Computed values

DD-PBE0 on HSE06 geometries run on beta-Si3N4 (P63/m), Ge on Si's site next to a vacancy of Si, charge -1, spin 1/2, about C1 symmetry, nucleus: N with 3 Si at 1.74 to 1.75 Å, 2.6 Å from the atom with the most spin finished: ¹⁴N Fermi contact hyperfine constant = 11.3 MHz, ¹⁴N anisotropic hyperfine constant b (A∥ = a + 2b) = 5.15 MHz, CQ(¹⁴N) = -1.93 MHz, Voronoi spin population of the atom = 0.090 electrons